{"formula": "amorphous HfO2 surface bearing 6.7 OH groups per nm²", "case": "reaction [C5H7O2]* + Ru(tmm)(CO)3 → [C5H7O2]Ru(tmm)(CO)2* + CO (Ru(tmm)(CO)3 = tricarbonyl(trimethylenemethane)ruthenium) at a full inhibitor layer of acetylacetone (enol) (bound by Hacac + OH* → C5H7O2* + H2O; 3.3 per nm²), less one molecule per cell,, A = 1.19 nm², P = 10 Pa", "xc": "transition-state theory on HSE06-D3(BJ)//r²SCAN+rVV10", "remark": "not checked against measurements; an unconfirmed saddle; one patch of a glass that a learned potential made; with estimated vibrations", "Arrhenius activation energy of the surface reaction starting from the adsorbed state at 250 °C [eV]": 2.23, "log10(k/s⁻¹) from the adsorbed state at 250 °C": -8.3, "log kb (base 10, backward reaction, s⁻¹) at 250 °C": 4.1, "base-10 logarithm of the reactive sticking coefficient, 250 °C": -21.5}
{"formula": "Cd + Xe system (two neutral atoms in free space)", "case": "lowest state found, head-on (180° c.m. scattering), c.m. energies", "xc": "scalar-relativistic Hartree-Fock", "remark": "not checked against measurements", "r_min at 1 eV [Å]": 2.882, "r_min at 3 eV [Å]": 2.402, "r_min at 10 eV [Å]": 1.952, "r_min at 30 eV [Å]": 1.600, "r_min at 100 eV [Å]": 1.266, "r_min at 300 eV [Å]": 1.006}
{"formula": "beta-trisilicon tetranitride", "case": "Ta incorporated on the Si sublattice (Ta_Si), total spin moment of 0 μB in the +1 charge state and 1 μB in the 0 charge state", "xc": "HSE06 hybrid DFT", "(0/+) level relative to the valence band maximum [eV]": 3.07, "(0/+) level's depth below the conduction band minimum [eV]": 2.69}
{"formula": "regular O atom near the interface of amorphous Al2O3 on ZnO(11-20)", "case": "5.3 Å into the amorphous Al2O3 from interface 1, total charge +1, reaction: O-H → H on another O, sought towards the channel's middle", "xc": "HISS", "remark": "one path at one site in one model; not checked against measurements", "Ea,fwd [eV]": 1.10, "barrier height for the reverse reaction [eV]": 1.12, "reaction energy ΔEr (EFS − EIS) [eV]": -0.02}
{"formula": "gas-phase reaction PH2(iPr) → PH2 + iPr", "xc": "ωB97M(2)//PBE0-D3(BJ)", "ΔH_diss(298 K) of the bond [kJ/mol]": 289.3}
{"formula": "the gas-phase dissociative electron attachment e⁻ + CHBrI → CHI + Br⁻", "xc": "ωB97M-V//ωB97X-D3(BJ)", "remark": "not checked against measurements; a ground state's spin is unsure", "0 K thermochemical limit for the reaction [eV]": -0.23}
{"formula": "the gas-phase dissociative ionization e⁻ + GaCl2(NMe2) → GaCl(NMe2) + Cl⁺ + 2 e⁻", "xc": "ωB97M-V//ωB97X-D3(BJ)", "remark": "not checked against measurements", "0 K thermochemical limit for the reaction [eV]": 17.35}
{"formula": "TiN(001)/a-HfO2/TiN(001) stack with 5.2 extra O atoms per nm²", "case": "O atom (bonded to 1 Ti at 1.80 Å and 2 Hf at 2.08 to 2.21 Å; bonded to the added Ti; 3.9 Å into the amorphous HfO2 from the electrode's outer plane) at Ti on Hf's site (2.6 Å into the amorphous HfO2 from the electrode's outer plane) in a stack", "xc": "r²SCAN ΔSCF", "remark": "atoms' shifts narrowly missed their lab check; one small model of the interface; the stack has a lower, rebuilt form; the oxide's binding energies are probably too high", "O 1s binding energy relative to the Fermi level, calibrated to one measured line [eV]": 529.67}